Simulation summary

Calculations on CsRbFeCl4 [P-1] with HSE06 yield a theoretical Eg (direct) of 3.65 eV.
Calculations on Sr3InO [C2/c] with r2SCAN+rVV10 yield a ΔEf of -1.4 eV atom⁻¹.
With r2SCAN+rVV10, we obtain for CsPuSeF2 [No. 63] a spontaneous magnetization of 0.46 T and a degree of spin polarisation at the Fermi energy of 100 %.
Calculations on Li2PoO3 [No. 67] with r2SCAN+rVV10 yield an in-plane electron effective mass of 1.1 m₀, a density-of-states mass of conduction electrons of 1.3 m₀, an effective conduction band density of states (300 K) of 3.8e+19 cm^-3, an energy separation to the next conduction band of 1.86 eV, an effective hole mass of 2.0 m₀ and an in-plane mh* of 1.6 m₀.